Simulation summary

H3PO4-mediated hydrolytic Ge–Ge scission of GeH(GeH3)(OH)-GeH3, a cluster model for germanium, in water (3 further explicit waters, etchant at 1 mol/L, direct path with no adduct) was studied in r2SCAN-D4/SMD//B3LYP-D4 (remark: this method missed its lab check), where its relative Gibbs energy of the pre-reactive complex (25 °C, separated reactants as zero) equals 18.4 kJ/mol, its first-step activation free energy measured from the separated reactants (Ge–O formation with Ge–Ge scission and H transfer, 25 °C) equals 142.5 kJ/mol, its G(intermediate) − G(separated reactants) at 25 °C (bond broken, new group on the center) equals 131.5 kJ/mol and its relative free energy of the product complex (PC) at 25 °C, with the sum of the isolated reactants set to zero equals 15.8 kJ/mol.
HCOOH adsorbed on the (211) face of rhodium already covered with 1.7 cyclopentadienyl ligands per square nanometer (1.78 nm² cell) was studied in r2SCAN+rVV10//rev-vdW-DF2 (remark: the same calculation in rev-vdW-DF2 missed its lab check on clean surfaces; the search may have missed a lower arrangement of the layer; the slab's lower magnetic state isn't used; the clean surface's cell may differ in width), where its coverage-induced change in adsorption energy from the clean surface (positive if weaker) equals 0.01 eV.
An O atom (bonded to 2 In and 1 Ga; 3.02 Å from the defect) at an O vacancy holding two H (charge +2; as one H on metal and a hydroxyl; the missing O was bonded to 3 In and 1 Zn; nearest metals In at 2.1 Å, In at 2.3 Å, Zn at 2.3 Å, In at 2.6 Å and Ga at 3.3 Å) in amorphous In-Ga-Zn oxide (In:Ga:Zn = 4:1:1) was studied in DFT-r2SCAN (remark: not checked against measurements; a learned potential made the glass; without the cell's charged background, about 0.2 eV higher per unit of positive charge; with the core hole its sign may differ), where its initial-state O 1s binding energy relative to the average for oxygen in the defect-free film equals -0.15 eV and its initial-state O 1s core-level shift (CLS) from the same atom's binding energy in the pristine structure equals 0.09 eV.
the gas-phase dissociative ionization e⁻ + MnCp(C2H4)(CO)2 → Mn(C2H4)(CO)2⁺ + Cp + 2 e⁻ was studied in r2SCAN-D4//ωB97X-D3(BJ) (remark: not checked against measurements; the double hybrid and the other functionals disagree), where its minimum energy thermochemically required for the reaction at 0 K equals 10.72 eV.
Within ωB97X-D3(BJ), the product complex of the gas-phase protolysis Ta(N(CH3)2)5 + CH3CH(CH3)OH → Ta(CH3CH(CH3)O)(N(CH3)2)4 + HN(CH3)2 (singlet) is found to have a tantalum–nitrogen distance for the bond that the reaction cleaves of 2.46 angstrom, a Ta-N MBO (bond broken on reaction) of 0.31, a hydrogen–oxygen distance for the bond that the reaction cleaves of 2.21 angstrom, a H-O MBO (bond broken on reaction) of 0.00, a d(Ta–O) for the bond formed by the reaction of 1.98 angstrom and a Mayer bond order of the Ta–O bond formed in the reaction of 0.93.
The complex formed by an interstitial hydrogen atom and substitutional nitrogen on the oxygen site (H_i–N_O) in rhombohedral AlLaO3 (charge 0, atom: Al with 5 O at 1.88 to 1.93 Å and 1 N at 1.96 Å, 2.0 Å from the defect) was studied in PBEsol ΔSCF on r2SCAN geometries (remark: such values missed their lab check, which had only other elements), where its Al 2p core-level binding energy shift from the defect-free crystal equals -0.19 eV.
Within r2SCAN+rVV10, substitutional arsenic on the tellurium site (AsTe) in cadmium telluride CdTe (remark: this charge state isn't settled) is found to have a shortest As–Cd separation, defect charge 0 of 2.58 angstrom and an off-center distance of the As dopant, charge state 0 of 0.10 angstrom.
the Mg-doped Σ13 (431)[-111] symmetric tilt grain boundary of bcc Mo (substituting for Mo, 0.99 solute atoms per nm²) was studied in r2SCAN + Landauer transport (remark: this method missed its lab check on pure metals' clean boundaries; may not be converged), where its additional specific resistance due to the solute equals 0.022 fΩ m², its specific resistance equals 0.833 fΩ m², its mean electron reflectivity equals 49.7 % and its area-normalised Landauer conductance, G/A equals 0.5966 ×10¹⁵ S/m².